Calculated properties

Hf2Mn3Ir (space group R-3m) by r2SCAN => stabilisation energy of non-collinear magnetic order with respect to the lowest-energy collinear order 0.0 meV per magnetic atom, frozen-geometry noncollinear (NCL) energy gain 0.0 meV per magnetic atom, energy gain of noncoplanar order over the lowest coplanar or collinear state 0.0 meV per magnetic atom, energy gain ΔE of the lowest spin order identified, collinear or noncollinear, vs. the candidate's own order 23.0 meV per magnetic atom, m_net per magnetic atom (spins free to rotate) 0.94 μ_B, μ₀M (noncollinearity allowed) 0.34 T